We ran r2SCAN on Zr₄Pt₄PbGeSn₂ [Cm, monoclinic] and found that its V/N is 21.3 Å³/atom.
We ran SOGGA on Al₄NP₃ [Cm, monoclinic] and found that its V/N is 17.3 Å³/atom.
We ran GFN1-xTB (tight binding) on Al₅P₂As₃ [C2, monoclinic] and found that its V/N is 21.5 Å³/atom.
We ran HSE06 on LaCu₂BiO₂Se₂ [P4mm, tetragonal] (ε_biax = +0.5% in the (100) plane) and found that its V/N is 17.9 Å³/atom.